Calculated properties

crystal & case & method & remark & energy relative to the monoclinic phase [meV per formula unit] \\
\hline
tetragonal (P42/nmc) HfO2 with La on 9.38% of the cation sites and P on 9.38% of the cation sites & stress-free, one quasi-random Hf26La3P3O64 cell & DFT (LDA) & the same calculation in r2SCAN+rVV10 missed its lab check; the tetragonal cell is distorted, and is tetragonal only on average & -111.3 \\